Simulation summary

DFT-HSE06 predicts that Hf2ON2 (No. 1) has a calculated minimum direct band gap of 3.28 eV, a calculated band gap including spin-orbit coupling of 3.26 eV and a calculated direct band gap with SOC of 3.28 eV. DFT-r2SCAN gives PtIr6Co (No. 12) a net magnetization of 0.26 T and a Fermi-level spin polarization of -4 %. DFT-r2SCAN gives Li2UGeSe4 (P2/m) an E_hull of 41 meV/atom, a cohesive energy (E_coh) of 3.99 eV atom⁻¹, a ρ of 5.79 g cm⁻³ and an energy of formation including the spin-orbit interaction of -1.165 eV atom⁻¹. r2SCAN+rVV10 gives C9H14BrCl3 (No. 2) a calculated band gap of 4.40 eV. DFT-r2SCAN predicts that IrRu2V (No. 1) has a lightness (L*) of 86, a redness (a*) of -1, a b* (CIELAB color) of -2 and a C* (CIELAB color) of 2. DFT-r2SCAN gives Ca2MgIr2 (C2/c) a number of electrons in occupied 5d states per Ir atom of 8.6 and a mean energy of the filled iridium 5d states measured from the Fermi level of -2.14 eV. DFT-r2SCAN predicts that Ag2CuPd8 (No. 12) has an EFG Vzz (Cu) of 0.65 ×10²¹ V/m², a ηQ(Cu) of 0.63, a size of the Cu NMR quadrupolar coupling CQ of 3.48 MHz, a max. NQR freq. (Cu) of 1.86 MHz, an EFG Vzz (Ag) of -1.01 ×10²¹ V/m² and a ηQ(Ag) of 0.05. r2SCAN+rVV10 gives Tl3Ce2YSe6 (C2/m) a net magnetization of 0.064 T. DFT-r2SCAN gives Ca5O6H2 (No. 164) an Eg (r2SCAN, no SOC) of 4.51 eV. r2SCAN+U gives Ni2(O3)(SO4) (Pmn21) a spacing between the uppermost valence band and the next one of like spin of 0.00 eV. r2SCAN shifted to the HSE06 gap gives TiCoNaSe3 (No. 11) a refractive index at 589 nm in a direction 43° from the b axis of 3.19, a refractive index at 589 nm in a direction 19° from the a axis of 3.00 and a refractive index (589 nm, 37° from c) of 3.44. DFT-r2SCAN gives In2AgLa3 (No. 164) a mean Bader charge on lanthanum atoms of 1.24 e, a mean Bader charge on silver atoms of -1.09 e and a mean Bader charge on indium atoms of -1.31 e. DFT-r2SCAN predicts that Pt4RhY (No. 65) has a 11 component of the elastic stiffness tensor in Voigt notation of 318 GPa, a 12 component of the elastic stiffness tensor in Voigt notation of 152 GPa, a 13 component of the elastic stiffness tensor in Voigt notation of 135 GPa, a 22 component of the elastic stiffness tensor in Voigt notation of 311 GPa, a 23 component of the elastic stiffness tensor in Voigt notation of 129 GPa and a 33 component of the elastic stiffness tensor in Voigt notation of 401 GPa. r2SCAN+U shifted to the HSE06 gap gives AlMnKO4 (No. 10) a n∞ of 1.92, an electronic part of the relative permittivity (εel) of 3.68, a n at 589 nm of 1.98, an optical birefringence (λ → ∞) of 0.211, a birefringence at a wavelength of 589 nm of 0.247 and a V-number of 20. DFT-r2SCAN predicts that TaAl2Sr3O9 (No. 164) has a highest spin moment in any atom-centred sphere of 0.23 μB. r2SCAN+U gives Fe2SrBa2O6 (No. 139) a size of the Sr NMR quadrupolar coupling CQ of 38.3 MHz, a max. NQR freq. (Sr) of 6.38 MHz, an EFG Vzz (Fe) of 3.11 ×10²¹ V/m² and a ηQ(Fe) of 0.00.